First-principles data

We ran HSE03 on rosiaite-type NiSb2O6 (P-31m) and found that its net spin moment is 0.22 μB/atom.
When RuNb3CN2 (I4mm) (at 6 GPa) is calculated with AM05, the average DOS within approximately ±0.2 eV of the Fermi level is 0.551 states/eV per atom.
We ran DFT (PBEsol) on Na3AsS3 (R3c) and found that its harmonic mean of the directional hole effective masses is 1.222 m₀.
We ran HSE06+D4 on magnesium zinc oxide (MgZnO2) (P3m1) ((0001) in-plane biaxial strain of +0.8%) and found that its computed E_gap is 3.08 eV. Experimentally, Mg0.5Zn0.5O (alloy) has a band gap of 4.5 eV (film).
When HfTa2O6 (I4/mmm) is calculated with r2SCAN meta-GGA, the computed E_gap is 0.00 eV.
When bcc Fe (Im-3m) (-3.6% [001] uniaxial strain, lateral dimensions fixed) is calculated with DFT (PBEsol), the average nearest-neighbor distance is 2.385 Å, the shortest Fe–X distance (X in the first shell) is 2.385 Å and the longest Fe–X distance (X = first-shell neighbor) is 2.385 Å.
When Pb3SnNb2O9 (P4/mmm) is calculated with MACE-MPA-0 (machine-learned potential), the V/N is 14.0 Å³ per atom.
We ran PET-MAD-S 1.6 (machine-learned potential) on CSi3 (P3m1) and found that its lowest optical phonon frequency at Γ (imaginary shown as negative) is 106.7 cm-1.
When lanthanum iron tin sulfide (La2FeSnS6) (Fm-3m) is calculated with DFT (PBEsol), the formation enthalpy is -1.04 eV atom⁻¹.
When Co2Au3 intermetallic (R-3m) is calculated with EAM (force field), the lowest optical phonon frequency at Γ (imaginary shown as negative) is 40.29 cm-1.
When a sheet of tin sulfide (SnS2) is calculated with DFT (PBE), the computed E_gap is 1.56 eV.
We ran DFT (PBE) on WMoN2 (P-3m1) and found that its V/N is 10.2 Å³ per atom.
We ran DFT-LDA on Mn3AsC (Pm-3m) (remark: not the ground state) and found that its computed E_gap is 0.00 eV.
When a sheet of ReSSe is calculated with DFT (PBEsol), the average nearest-neighbor distance is 2.430 Å, the height difference Δz between the highest and lowest atoms is 3.439 Å, the a-axis length is 3.065 Å and the average distance from the Re site to its 6 nearest neighbors is 2.471 Å.
We ran DFT (PBE) on Pb6S5Se (P-3m1) ((0001) plane strained biaxially by +4.5%, remaining dimensions unchanged) and found that its me* is 0.17 m₀.
When Na2Mn3GaO8 (C2/c) is calculated with PBE+U, the largest single-site spin moment (m_max) is 3.920 μB.
We ran DFT-LDA on RuCo2NiSi8 (Cmmm) (remark: doubtful: it includes the strain energy of another functional's geometry) and found that its formation enthalpy is -0.49 eV atom⁻¹.
When 2H-WSe2 ((0001) in-plane biaxial strain of -0.75%) is calculated with rev-vdW-DF2, the total energy per atom referenced to zero strain is 1.662 meV atom⁻¹ and the mean in-plane stress (negative in compression) is -1.713 GPa.
We ran DFT-LDA on Sr2ZrTiO6 (P4/mmm) (at 15 GPa) and found that its me* is 0.50 m₀.
When Na3As-type Rb3As (P63/mmc) is calculated with MACE-MPA-0 (machine-learned potential) (remark: without LO-TO splitting), the top zone-centre optical mode is 98 cm-1.
When a sheet of HfS2 is calculated with DFT (PBE), the electron affinity is 5.15 eV.
We ran DFT (PBEsol) on Ti3InN4 (Pm-3m) (on the lattice of Hf3InN4) and found that its net spin moment is 0.00 μB/atom.
When GeSi11 (P-4m2) is calculated with GFN1-xTB (tight binding), the computed minimum direct band gap is 0.504 eV.
We ran DFT (PBE) on SnSiGe2 (P3m1) ((0001) plane strained biaxially by +2%, remaining dimensions unchanged) and found that its average nearest-neighbor distance is 2.560 Å, its shortest Si–X distance (X in the first shell) is 2.559 Å and its longest Si–X distance (X = first-shell neighbor) is 2.651 Å.
When zirconium tin selenide (ZrSn3Se8) (P-3m1) is calculated with rVV10, the density is 5.563 g/cm^3, the average nearest-neighbor distance is 2.766 Å, the a-axis length is 3.900 Å, the length of lattice vector c is 24.45 Å and the average distance from the Zr site to its 6 nearest neighbors is 2.742 Å.
We ran HSE06@PBE on Sn3GeO8 (Cmmm) and found that its computed E_gap is 2.30 eV.
When copper fluoride (CuF) (P6_3mc) is calculated with PET-OMAD-S (machine-learned potential), the V/N is 11.0 Å³ per atom.
We ran GFN1-xTB (tight binding) on titanium molybdenum nitride (Ti4MoN5) (R-3m) and found that its V/N is 9.6 Å³ per atom.
When ZnCdSi2S6 (R3) is calculated with DFT (PBEsol), the a-axis length is 6.002 Å, the length of lattice vector c is 17.72 Å, the density is 3.843 g/cm^3, the average nearest-neighbor distance is 2.280 Å, the shortest Cd–X distance (X in the first shell) is 2.536 Å and the longest Cd–X distance (X = first-shell neighbor) is 2.536 Å.
We ran HSE06 hybrid DFT on yttrium scandium aluminum nitride (YScAlN3) (Cm) and found that its computed E_gap is 1.43 eV.
When magnesium mercury zinc oxide (Mg2HgZnO4) (P4mm) is calculated with r2SCAN meta-GGA (remark: without LO-TO splitting), the top zone-centre optical mode is 582 cm-1.
We ran PET-OMAD-S (machine-learned potential) on gallium aluminum antimonide (GaAl2Sb3) (P3m1) (-1.2% [0001] uniaxial strain) and found that its total energy per atom referenced to zero strain is 1.159 meV atom⁻¹ and its applied uniaxial stress (σ > 0 for tension) is -1.068 GPa.